With r2SCAN+U, we obtain for Na3Ag3MnCl8 (R-3m) a hole mass (in the ab plane) of 3.8 m_e and a hole mass (along c) of 8.6 m_e.

Calculations on rhombohedral LiSrSeBr (R3̄m) with r2SCAN+rVV10 yield a hole mass (in the ab plane) of 1.4 m_e and a hole mass (along c) of 46 m_e.

With r²SCAN, we obtain for K7SrLu2B15O30 (R32) a hole mass (in the ab plane) of 4.5 m_e and a hole mass (along c) of 4.2 m_e.

With r2SCAN+U, we obtain for triclinic strontium zirconium vanadium oxide (Sr₂ZrVO₆) (P1̄) a hole mass (at 19° from b) of 14 m_e, a hole mass (at 16° from c) of 27 m_e and a hole mass (at 15° from the normal to the bc plane) of 44 m_e.

With r²SCAN, we obtain for monoclinic potassium sodium thallium fluoride (KNa₂Tl₃F₆) (C2/m) a hole mass (along b) of 2.4 m_e, a hole mass (at 11° from [101]) of 4.0 m_e and a hole mass (at 22° from c) of 16 m_e.

With r²SCAN, we obtain for trigonal potassium thallium chromium oxide (KTl₃Cr₂O₈) (P3̄m1) a hole mass (in the ab plane) of 2.3 m_e and a hole mass (along c) of 1.1 m_e.

Calculations on hexagonal gold indium sulfide (AuInS₂) (P6₃/mmc) with r²SCAN yield a hole mass (in the ab plane) of 0.85 m_e and a hole mass (along c) of 0.44 m_e.

Calculations on C12H11F3N6 (P-1) with r2SCAN+rVV10 yield a hole mass (at 5° from a) of 32 m_e.

Calculations on LiPuOTe (P4/nmm) with r²SCAN yield a hole mass (in the ab plane) of 5.4 m_e and a hole mass (along c) of 7.8 m_e.

With r²SCAN, we obtain for trigonal calcium magnesium sulfide (Ca₂MgS₃) (P3̄m1) a hole mass (in the ab plane) of 1.2 m_e and a hole mass (along c) of 0.50 m_e.

Calculations on monoclinic C₈H₁₆CuIN₄S₂ (C2/c) with r2SCAN+rVV10 yield a hole mass (along b) of 3.3 m_e and a hole mass (at 12° from [101]) of 32 m_e.

With r2SCAN+rVV10, we obtain for monoclinic MgSbO₂Cl (P2₁/m) a hole mass (at 11° from [10−1]) of 0.70 m_e, a hole mass (along b) of 1.1 m_e and a hole mass (at 23° from the normal to the bc plane) of 4.1 m_e.

With r2SCAN+U+rVV10, we obtain for triclinic barium silver manganese bromide (BaAg₂MnBr₈) (P1̄) a hole mass (at 8° from b) of 4.3 m_e and a hole mass (at 21° from [101]) of 9.1 m_e.

Calculations on tetragonal CoZrSbO₆ (P4₂nm) with r2SCAN+U yield a hole mass (in the ab plane) of 1.9 m_e and a hole mass (along c) of 2.0 m_e.

Calculations on monoclinic tricalcium divanadate (C2/m) with r²SCAN yield a hole mass (along b) of 2.1 m_e, a hole mass (at 8° from c) of 2.5 m_e and a hole mass (at 8° from the normal to the bc plane) of 19 m_e.

Calculations on orthorhombic potassium sodium plutonium oxide (KNa₂Pu₂O₇) (Cmcm) with r²SCAN yield a hole mass (along a) of 2.2 m_e, a hole mass (along c) of 6.2 m_e and a hole mass (along b) of 23 m_e.